DFT results

Formula  Symmetry  System  Functional  Minimum hydrogen–gallium separation r_min [Å]  Bond-stretching force constant k between H and its nearest Ga neighbor [eV/Å²]  Distance from H to each of its 2nd to 4th closest Ga neighbours [Å]  H–Ga stretching force constant for the 2nd to 4th nearest Ga atoms [eV/Å²]  d_H–As (3 nearest As) [Å]  Stretching force constant between hydrogen and each of its 3 nearest arsenic atoms [eV/Å²]
zinc-blende GaAs  F-43m  interstitial H, charge -1  r2SCAN  1.67  6.2  2.47  -0.6  2.89  1.3